Calculated properties

low-density a-InGaZnO₄ model with ρ = 4.75 g·cm⁻³, O atom (bonded to 1 In and 3 Zn; 3.31 Å from the defect) at interstitial H (charge -1; as H on metal; nearest metals Ga at 1.6 Å, In at 2.3 Å, Zn at 2.7 Å, Ga at 3.0 Å and Ga at 3.0 Å) | LAK on r²SCAN geometries (remark: such values missed their lab check; a learned potential made the glass; usually not the lowest form at this charge; includes a lasting rearrangement of the glass) | ¹⁷O C_Q: 2.85 MHz